Computed values

the aqueous reaction with reactants S(O)<sub>2</sub>(OH)(OOH) and SiH<sub>2</sub>(GeH<sub>3</sub>)<sub>2</sub> and products H<sub>2</sub>SO<sub>4</sub> and SiH(OH)(GeH<sub>3</sub>)<sub>2</sub> (1 mol dm⁻³ in pure water, undissociated forms, no explicit solvent) was studied in ωB97M-V/SMD//B3LYP-D4 (remark: checked against only a few measurements), where its Δ<sub>r</sub>G(25 °C) equals -423.8 kJ mol⁻¹ and its electronic reaction energy ΔE equals -430.1 kJ mol⁻¹.
A V atom (in C6H16O4V; bonded to 4 O, and to O of the surface) of the adsorbed product of the step O-VO(OiPr)2* + H2O → O-V(OH)2(OiPr)2* (earlier: VO(OiPr)3 binds at O-H and loses OiPr as iPrOH) on α-cristobalite SiO<sub>2</sub>(101) surface with 4.9 single silanol groups per nm² (surface coverage 0.61 nm⁻²) was studied in r2SCAN on r2SCAN+rVV10 geometries (remark: the product may have lower forms; less sure, as electrons probably drifted into a level that the hole pulls down), where its Q<sub>Bader</sub> of V (final state, incl. core-hole charge) equals 1.96 e and its increase in the adsorbate's Bader electron population with the core hole (an overestimate of the charge transfer) equals 0.35.
Within r2SCAN+rVV10//rev-vdW-DF2, MoO<sub>2</sub> overlayer on Mo(321) (slab cell with a surface area of 1.11 nm²) (remark: not checked against measurements; at best metastable in rev-vdW-DF2) is found to have an average binding energy per adsorbate at 9.0 per nm², with negative meaning bound of -6.75 eV and an average binding energy per adsorbate at 10.8 per nm², with negative meaning bound of -5.87 eV.
Within rev-vdW-DF2, Ir(CH2CHCHCH2)Cp adsorbed on Ir(111) precovered with 1.9 (Cp) per nm² (1.61 nm² cell) (remark: this method missed its lab check on clean surfaces; the layer has a lower arrangement that the search missed) is found to have a formation energy (against Ir(CH2CHCHCH2)Cp(g)) of -0.90 eV.
Within HSE06 ΔSCF on r2SCAN geometries, an O atom (neighbours Zn at 1.97 Å (which has 4 O), In at 2.04 Å (6 O), In at 2.09 Å (5 O)) in amorphous In-Ga-Zn oxide (In:Ga:Zn = 2:1:2) (defect-free, quenched sample 6) (remark: not checked against measurements; a learned potential made the glass) is found to have an O 1s core-level binding energy shift relative to the O average in the defect-free film of -0.77 eV.
Within RPBE on rescaled r2SCAN geometries, the N_i-O_i defect pair in cobalt [Fm-3m, #225] (supercell, N<sub>sites</sub> = 108) (remark: not checked against measurements) is found to have a binding energy of the lowest-energy configuration found (positive = attractive) of -0.020 eV.
Within r2SCAN meta-GGA, Ag on Ge's site in rutile GeO2 [P42/mnm] (remark: this charge state isn't settled) is found to have a shortest Ag–O separation, defect charge -2 of 2.06 Å and an Ag off-site displacement, q = -2 of 0.00 Å.
aqueous-phase scission of the hafnium–oxygen bond in HfF<sub>3</sub>-OHf(OH)<sub>3</sub> (a molecular model for HfO<sub>2</sub>) by the OH⁻ ion (3 extra explicit H2O, [etchant] = 1 M, hydrolysis pathway) was studied in PBE0-D3(BJ)/SMD//B3LYP-D4 (remark: this method missed its lab check; the metal has fewer neighbors than in many solids, so may react far more easily than its film; the metal may hold too few waters; ωB97M-V's barriers on metals are below measured ones; forms with a further bridge, which can be much lower, were left out), where its Gibbs free energy of activation ΔG‡ at 25 °C for the greatest climb from the reactants or any previously reached minimum equals 62.1 kJ mol⁻¹ and its log10 of the Eyring rate constant per bond (s⁻¹) at 25 °C and 1 M etchant equals 1.9.
An O atom (in C4H10AlO; bonded to C and Al, and to Zn of the surface) of the adsorbed product of the step AlMe2(OiPr) → AlMe(OiPr)* + Me* on bare wurtzite ZnO(10-10) (coverage 0.75 per nm²) was studied in HSE06 ΔSCF on r2SCAN+rVV10 geometries (remark: its lab check passed, but had no case like this; the product may have lower forms), where its O 1s BE (vs. E<sub>vac</sub> of the adsorbate-free surface, one-point calibration to experiment) equals 536.80 eV and its O 1s core-level shift with respect to the substrate line equals 1.43 eV.
Within HSE06 on r2SCAN+rVV10 geometries, a bilayer of GaSe-type GaInS2 (S-Ga-In-S from the bottom) in AbbA BccB stacking (sites lettered from the bottom, anions in capitals) (remark: not checked against measurements) is found to have a VB maximum position w.r.t. the vacuum above the slab (at 0.21 of the Γ→K segment) of -6.980 eV, a projected weight of the highest-energy valence band state on layer 1 from the bottom of 24 %, a projected weight of the highest-energy valence band state on layer 2 from the bottom of 76 %, an E<sub>C</sub>(Γ) − E<sub>vac</sub>,top of -4.653 eV, a projected weight of the lowest-energy conduction band state on layer 1 from the bottom of 86 % and a projected weight of the lowest-energy conduction band state on layer 2 from the bottom of 14 %.
Within DD-r2SCAN, a gallium-for-aluminum substitution adjacent to a hafnium-for-aluminum substitution in α-aluminum oxide (lowest-energy configuration for each charge state) (remark: not checked against measurements) is found to have a lowest principal value of the force dipole tensor at defect charge q = +1, Fermi level at the top of the valence band (positive when it dilates the crystal) of 21.4 eV, a median eigenvalue of P<sub>ij</sub> for q = +1 and E<sub>F</sub> = E<sub>v</sub> (positive = lattice expansion) of 21.4 eV and an elastic dipole tensor, max. principal value (q = +1, E<sub>F</sub> at VBM, > 0 for expansion) of 24.3 eV.
Within r2SCAN with HSE06 band edges + a polaron self-interaction correction, a boron-for-gallium substitution in β-gallium(III) oxide (4i Wyckoff site, 4 O neighbours, mean distance 1.85 Å, most favourable growth conditions, Δμ_B = -1.44 eV and Δμ_Ga = -0.17 eV relative to the elemental phases) (remark: not checked against measurements) is found to have a ΔE<sub>f</sub>(q = +1) with the Fermi energy at the VBM of -0.10 eV.
Within LAK on r2SCAN geometries, an O atom (bonded to 1 In and 2 Ga; 3.42 Å from the defect) at an O vacancy (charge 0; the missing O was bonded to 2 In and 1 Ga; nearest metals In at 1.8 Å, Ga at 1.8 Å, In at 2.5 Å, Ga at 3.6 Å and Ga at 3.6 Å) in amorphous In-Ga oxide (In:Ga = 1:2) (remark: such values missed their lab check; a learned potential made the glass) is found to have a NQCC C_Q for ¹⁷O of 3.80 MHz.
One CO2 molecule in As<sub>2</sub>Se<sub>3</sub> glass (single-cell bottleneck, center-to-nearest-atom distance 1.46 Å in the pristine glass, closest approach 2.87 Å between C and Se) was studied in PBE0-D3(BJ) on r2SCAN+rVV10 geometries (remark: not checked against measurements; a learned potential made the glass; a lower path may be missing; the top is approximate, as no saddle converged), where its activation energy for permeation, from the gas phase to the top of the easiest path through the glass equals 0.83 eV and its diffusion barrier (highest point on the lowest-barrier path through the glass, relative to the lowest-energy site) equals 1.11 eV.
Within r2SCAN ΔSCF on r2SCAN+rVV10 geometries, a surface O atom (bonded to 3 La, and to W of the adsorbate; 0.7 Å below the adsorbate-free surface's top heavy atom) beside the adsorbed product of the step O-H* + WF6 → O-WF5* + HF on hydroxylated hexagonal La2O3(0001), with 10.0 OH per nm² (coverage 0.83 per nm²) (remark: its lab check passed, but had no case like this; one of several forms of this termination; the surface is metastable, as it has a lower form; the substrate's O line converged slowly; the product may have lower forms; a little less sure, as it converged slowly) is found to have an O 1s core-level shift with respect to the substrate line of 1.88 eV and a final-state term of ΔE<sub>B</sub>(O 1s) relative to the substrate peak of 0.38 eV.
Within r2SCAN ΔSCF on r2SCAN+rVV10 geometries, an F atom (bonded to Si of the surface; F-surface Si 1.62 Å; one of 2 alike) of reacted ClF3 (split into Cl (on Si) and 3 × F (on Si)) on (2×1)-reconstructed Si<sub>0.5</sub>Ge<sub>0.5</sub>(100) with each dimer atom capped by a single H (surface coverage 0.82 nm⁻²) (remark: not checked against measurements; one random arrangement of the alloy; other products may be lower) is found to have a F 1s CLS relative to gas-phase ClF<sub>3</sub> (F bonded to Cl, averaged over 3 atoms) of -2.97 eV, an initial-state part of the F 1s BE shift, referenced to F bonded to Cl in gaseous ClF<sub>3</sub>, mean over 3 such atoms of -1.45 eV and a final-state (screening) contribution to the F 1s binding-energy shift relative to F bonded to Cl in gaseous ClF<sub>3</sub>, averaged over 3 such atoms of -1.52 eV.
Within G0W0@r2SCAN + r2SCAN relaxation energies, the palladium interstitial in hafnon (hafnium orthosilicate) (remark: a lower state may be missing; less sure for a partly filled d or f shell; the host's gap may be too narrow; not converged with the cell's size; not checked against measurements) is found to have an E(+1/+2) - E<sub>VBM</sub> of 2.53 eV, an E(0/+1) - E<sub>VBM</sub> of 3.87 eV and an E(-2/0) - E<sub>VBM</sub> of 6.09 eV.
Within B3LYP-D4/C-PCM with no outer waters, aqueous-phase [CdBr(H<sub>2</sub>O)<sub>5</sub>]+ (distorted octahedral coordination, spin singlet) is found to have an O–H bond length of the H with the most positive partial charge of 0.971 Å, a vibrational zero-point energy of 314.4 kJ mol⁻¹ and a coordination number of Cd of 6.
Within r2SCAN+rVV10, W(NtBu)2(NMe2)2 adsorbed on Si(111), with one Cl on each top Si atom (molecular adsorbate, areal density 0.65 nm⁻²) (remark: the gap nearly closes, so it's sensitive to the cell and method) is found to have an E<sub>def</sub>(surface) of 0.00 eV, an E<sub>def</sub>(adsorbate) of 0.02 eV, an interaction term of the adsorption energy, with adsorbate and surface in their deformed geometries of -0.65 eV and an E<sub>ads</sub>,nl (nonlocal dispersion part of the adsorption energy) of -0.53 eV.
Within ωB97M-V//ωB97X-D3(BJ), the gas-phase reaction Hf(CH3O)3Cp + cyclo[CH2SiH2CH2SiH2] → Hf(CH2SiH2CH2SiH2OCH3)(CH3O)2Cp (second reactant: a molecular model of a carbosilane ring of two Si; surface modeled: a low-k organosilicate) (remark: not checked against measurements; the new group bends back onto the metal, which a surface may not allow; the bond is only partly broken in the product) is found to have a Gibbs free energy change for the reaction at 100 °C and 1 bar of 21.2 kJ mol⁻¹.
Mg on Zr's site next to Mg on Zr's site in monoclinic ZrO2 [P21/c] (charge -2, atom: Mg with 6 O at 2.06 to 2.34 Å, part of the defect) was studied in PBEsol ΔSCF on r2SCAN geometries (remark: such values missed their lab check, which had only other elements; the frozen core may make Mg's shifts 10 to 20% too large), where its Mg 2p XPS chemical shift vs. Mg on the Zr site (q = -2) equals 0.10 eV.
Within RPBE//rev-vdW-DF2, SiH<sub>3</sub>SiH<sub>2</sub> on Si-terminated Mo<sub>3</sub>Si(110) with 3.7 preadsorbed N(CH<sub>3</sub>)<sub>2</sub> per nm² (slab cell with a surface area of 1.35 nm²) (remark: the same calculation in rev-vdW-DF2 missed its lab check on clean surfaces; the layer rearranges into a higher form than its reference, and a lower one may exist; an adsorbate has partly split; the search may have missed a lower arrangement of the layer) is found to have an energy of formation from SiH<sub>4</sub>(g) and H<sub>2</sub>(g) of -0.58 eV and a change in adsorption energy relative to the clean surface (positive = weaker binding) of 0.50 eV.
the gas-phase silylation TS for MoCl<sub>4</sub> + Si<sub>2</sub>Cl<sub>6</sub> → Mo(SiCl<sub>3</sub>)Cl<sub>3</sub> + SiCl<sub>4</sub> (reaction path with spin multiplicity 3) was studied in ωB97X-D3(BJ), where its imag. freq. (abs. value) equals 74 cm-1, its additional inter-reactant Mo–Cl bond distance equals 2.56 Å, its Mo–Cl Mayer BO (additional inter-reactant bond) equals 0.48, its additional inter-reactant Mo–Si bond distance equals 2.73 Å, its Mo–Si Mayer BO (additional inter-reactant bond) equals 0.49 and its additional inter-reactant Cl–Si bond distance equals 2.79 Å.
Within HSE06 ΔSCF, an O atom (bonded to 2 Al at 1.71 to 1.76 Å with an angle of 128°; 3.6 Å from the defect's centre; 3.6 Å into the amorphous Al2O3 from the other interface) at an O vacancy (charge -2; 4.4 Å into the amorphous Al2O3 from the interface) in a stack of a-Al<sub>2</sub>O<sub>3</sub>/a-SiO<sub>2</sub> stack (remark: atoms' shifts narrowly missed their lab check; one small model of the interface; includes a wider rearrangement of the stack) is found to have an O 1s CLS vs. mean BE inside defect-free a-Al<sub>2</sub>O<sub>3</sub> of -2.40 eV.